Task: estimate the hybrid DFT (HSE06) result for B on Si's site next to a vacancy of O in alpha-quartz SiO2 [P3221] (charge 0, spin 1/2, about C1 symmetry, nucleus: O with 2 Si at 1.61 to 1.62 Å, 1.62 Å from the atom with the most spin, the higher in isotropic coupling's size of 2 such).
Answer: site-projected net spin of p character (PAW sphere) 0.035 electrons

Q: What does PBEsol + Boltzmann transport with a constant mean free path give for CaNi₄Sn₂ [I4/mcm, tetragonal] (r2SCAN structure) (remark: the same calculation in r2SCAN missed its lab check; so anisotropic that a polycrystal's value can lie far from the mean)?
A: The ordinary Hall effect (OHE) coefficient in a weak a-axis magnetic field at 295 K (negative for electrons) is -2.00 ×10⁻¹⁰ m³/C, the low-field ordinary RH (295 K, H ∥ c) is -3.34 ×10⁻¹⁰ m³/C and the orientation-averaged normal Hall coefficient at 295 K (low field, negative for n-type conduction) is -2.45 ×10⁻¹⁰ m³/C.

Q: What does ωB97M-V//ωB97X-D3(BJ) give for the gas-phase dissociation SiF(OMe) → SiF + OCH3 (remark: not checked against measurements)?
A: The bond dissociation energy at 0 K is 4.99 eV.

Q: What does vdW-DF2 give for EtI adsorbed on bare TiN(100) (coverage 0.86 per nm², intact) (remark: the same calculation in r2SCAN+rVV10 missed its lab check)?
A: The adsorption energy (negative if bound) is -0.51 eV.

Task: estimate the r²SCAN+rVV10 result for the reaction AlEt3 → AlEt2* + Et* (AlEt3 = triethylaluminium) at a full inhibitor layer of (dimethylamino)trimethylsilane (bound by SiMe3(NMe2) → SiC5H14N* + ½ H2; 2.0 per nm²), less one molecule per cell, on clean Mo(110) (1.54 nm² cell).
Answer: interatomic distance between the reacting aluminum and carbon atoms at the transition state 2.95 angstrom, interatomic distance between the reacting aluminum and molybdenum atoms at the transition state 2.60 angstrom and interatomic distance between the reacting carbon and molybdenum atoms at the transition state 2.27 angstrom

Task: estimate the PBEsol ΔSCF on r²SCAN+rVV10 geometries result for an O atom (in CO; bonded to C) of reacted Cr(CO)6 (split into C5CrO5 (on Al and Ru) and CO (on Al and Ru)) on clean (110) surface of RuAl (coverage 1.00 per nm²) (remark: not checked against measurements; other products may be lower).
Answer: O 1s core-electron binding energy shift (ΔCEBE) relative to O bound to C in an isolated Cr(CO)₆ molecule once the adsorbate-free substrate's work function is added -4.25 eV

Task: estimate the RPBE//r²SCAN+rVV10 result for the reaction Ga(CH3)3(g) → Ga(CH3)2* + CH3* (dissociative adsorption; Ga(CH3)2 goes to the As atom and CH3 to the Ga atom) at two bonded surface atoms (bare Ga and bare As) on clean (110) face of GaAs (1.35 nm² cell) (remark: not checked against measurements).
Answer: energy of the product relative to the separated reactants -0.08 eV

Q: What does B3LYP-D4/C-PCM give for the aqueous cleavage of the Si-Si bond of Si(BH3⁻)(SiH3)(OH)-SiH3 (a cluster model of silicon with boron) by water (3 further explicit waters, in pure water, direct path with no adduct) (remark: this method missed its lab check)?
A: The ΔG at 25 °C from the lower to the upper of the two points defining the ωB97M-V barrier is 122.8 kJ mol⁻¹.

Task: estimate the hybrid DFT (HSE06) result for self-trapped holes (a peroxide at charge +2) in amorphous In-Ga-Zn oxide (In:Ga:Zn = 2:3:1) (on atoms within a few Å of an O site at the top of the valence band, originally bonded to Ga at 1.86 Å, Zn at 1.88 Å, In at 2.06 Å) (remark: a learned potential made the glass; not checked against measurements, and a related check on crystals missed; one site in one model; includes a lasting rearrangement of the glass).
Answer: (0/+2) level's depth below the conduction band minimum 1.92 eV and (0/+2) level relative to the valence band maximum 0.69 eV

Task: estimate the hybrid DFT (HSE06) result for a N vacancy defect in aluminium nitride (charge 0, spin 1/2, about Cs symmetry, nucleus: N with 4 Al at 1.88 to 1.89 Å, 3.74 Å from the atom with the most spin, mean of 2 alike).
Answer: principal component of A(¹⁴N) with the smallest absolute value 11.6 MHz, nitrogen-14 hyperfine interaction tensor eigenvalue with the middle absolute value 11.7 MHz, largest-magnitude principal component of the nitrogen-14 hyperfine interaction 16.3 MHz and core spin-polarisation contribution to the ¹⁴N Fermi contact term -1.19 MHz

Task: estimate the r²SCAN+rVV10 result for wurtzite AlN with Zn on 8.33% of the cation sites and Zr on 8.33% of the cation sites ((0001) film at +2% biaxial strain, one quasi-random Al40Zn4Zr4N48 cell) (remark: not checked against measurements).
Answer: static dielectric constant in the c-plane, strain-clamped 9.20 and static k value along c at fixed strain 12.35

Task: estimate the DFT (r2SCAN) result for substitutional N on the O site in amorphous In-Zn-O (In:Zn = 1:1) (charge -1, as a nitride ion, with N bonded to Zn at 1.92 Å, In at 2.08 Å, In at 2.13 Å, In at 2.31 Å) (remark: a learned potential made the glass).
Answer: highest defect-mode frequency in the harmonic, fixed-host approximation 667 1/cm and Bader partial charge on that nitrogen -1.53 e

Task: estimate the DFT (r2SCAN) result for Co hopping between interstitial positions in wolfram [Pm3̄n, cubic] (remark: not checked against measurements; activation energies built on it missed their lab check).
Answer: migration energy for three-dimensional diffusion 0.62 eV

Q: What does DFT (r2SCAN) give for polar orthorhombic (Pca21) HfO2 with Ce on 12.5% of the cation sites, with the dopants filling adjacent cation planes in turn, normal to the polar phase's a axis (stress-free, Hf28Ce4O64 cell) (remark: not checked against measurements)?
A: The one third of the trace of the optical dielectric tensor is 5.01.

Task: estimate the r²SCAN on r²SCAN+rVV10 geometries result for a surface Hf atom (bonded to 4 O, and to Cl of the adsorbate; 0.9 Å below the adsorbate-free surface's top heavy atom) beside reacted SiMe3Cl (split into C3H9Si (on O) and Cl (on Hf)) on bare (001) surface of monoclinic HfO₂ (coverage 0.95 per nm²) (remark: the surface is metastable, as it has a lower form; other products may be lower).
Answer: Bader charge on Hf in the ground state 2.51 e and Bader charge of Hf with the core hole (hole charge included) 2.63 e

Task: estimate the HSE06 + one-dimensional multiphonon theory result for Zn on Si's site in beta-Si3N4 [P63/m] (net spin 1 μB at charge -1 and 0 μB at charge -2) (remark: from an extrapolated curve; near or past the s-wave limit, so it only shows fast capture; such values missed their lab check badly, and real capture can be far faster).
Answer: hole capture cross section by direct multiphonon emission at 300 K for the defect in charge state -2 1.6e-14 cm², hole capture cross section by direct multiphonon emission at 150 K for the defect in charge state -2 2.6e-14 cm², hole capture cross section by direct multiphonon emission at 450 K for the defect in charge state -2 1.4e-14 cm², direct multiphonon rate coefficient for hole capture at T = 300 K into the defect with initial charge q = -2 1.8e-07 cm³/s and apparent activation energy Eσ for hole capture at charge -2, from the cross-section near 300 K -0.01 eV

Q: What does ωB97X-D3(BJ) give for gaseous TiMe4⁺ (doublet, rearranged, cation of: tetramethyltitanium)?
A: The Hirshfeld charge on Ti is 0.63 e and the integrated spin density on the Ti atom (Hirshfeld partitioning) is 0.97.

Q: What does DFT (r2SCAN) give for the O atom (of those within 4 Å) whose 1s level changes most at interstitial H (charge -1) in amorphous InGaZnO4 of low density (5.24 g/cm³) (remark: such values missed their lab check; a learned potential made the glass; some sites aren't minima in HSE06; some sites include a lasting rearrangement of the glass; most sites probably have a lower form)?
A: The mean absolute nuclear quadrupole coupling constant C_Q of oxygen-17 across 32 sites is 3.98 MHz, the smallest absolute ¹⁷O quadrupole coupling constant C_Q among 32 sites is 1.31 MHz, the largest absolute ¹⁷O quadrupole coupling constant C_Q among 32 sites is 5.69 MHz, the standard deviation (1σ) of the magnitude of the ¹⁷O quadrupolar coupling constant C_Q over 32 sites is 1.10 MHz, the ¹⁷O C_Q magnitude (mean of the 4 sites with 2 Ga and 1 Zn neighbors) is 4.98 MHz and the ¹⁷O C_Q magnitude (mean of the 4 sites with 1 Ga and 2 Zn neighbors) is 4.00 MHz.

Q: What does PBE0-D3(BJ)//ωB97X-D3(BJ) give for the gas-phase DEA reaction RuI₃ + e⁻ → RuI₂ + I⁻ (remark: not checked against measurements)?
A: The thermochemical threshold at 0 K is -1.29 eV.

Q: What does ωB97M-V/SMD//B3LYP-D4 with no outer waters give for [Pd(C₃H₄N₂)(H₂O)₃]²⁺(aq) (square planar, singlet, ligand bound by 1 ring N, protonated at ring N; ligand, in any protonation state: imidazole)?
A: The energy of the highest occupied molecular orbital is -9.631 eV, the E_LUMO (possibly a diffuse state) is -0.698 eV, the ΔG_solv (implicit solvent) is -845.0 kJ mol⁻¹ and the μ (center-of-mass origin) is 2.49 D.

Task: estimate the DFT (r2SCAN) result for a Zn atom (bonded to 5 O; 3.81 Å from the defect) at interstitial H (charge +1; as a hydroxyl; nearest metals Zn at 2.5 Å, In at 2.6 Å, In at 2.7 Å, In at 3.1 Å and Ga at 3.2 Å) in amorphous In-Ga-Zn oxide (In:Ga:Zn = 5:1:6) (remark: not checked against measurements; a learned potential made the glass; without the cell's charged background, about 0.2 eV higher per unit of positive charge; with the core hole its sign may differ).
Answer: initial-state chemical shift of the Zn 1s binding energy from its mean in the defect-free film -0.02 eV and ΔEB(Zn 1s, initial state) with respect to the same site in the defect-free cell -0.01 eV

Task: estimate the DD-PBE0 on r²SCAN geometries result for an interstitial Mo impurity in hydrogenated silicon nitride dielectric (amorphous SiN:H, [H] = 20 at.%) (charge +4, Fermi level at mid-gap, mean over cells' lowest sites) (remark: not checked against measurements; the glass is a bond-switching model; charge or spin leaves the guest in some cells).
Answer: insertion energy relative to an isolated Mo atom 2.40 eV

Q: What does ωB97M-V//r²SCAN+rVV10 with a CCSD(T) cluster correction give for the reaction CH3(g) + H* → CH4(g) (abstraction by a radical) at a surface C atom at a step's edge on vicinal 4H-SiC(0001) surface with bilayer steps and H termination (2.62 nm² cell) (remark: not checked against measurements)?
A: The E_ads before reaction (negative = bound) is -0.17 eV, the reaction energy ΔE, separated reactants → separated products is -0.18 eV, the reaction energy ΔE, separated reactants → adsorbed products (before desorption) is -0.34 eV and the desorption energy of the gas-phase product is 0.16 eV.

Q: What does HSE06 on r²SCAN+rVV10 geometries give for barium-doped ZrO₂ in the polar Pca2_1 phase, Ba on 3.12% of cation sites with compensating V_O on 1.56% of O sites ((001) film at +1% biaxial strain, one quasi-random Zr31BaO63 cell) (remark: not checked against measurements)?
A: The theoretical band gap (counting any defect levels) is 5.23 eV.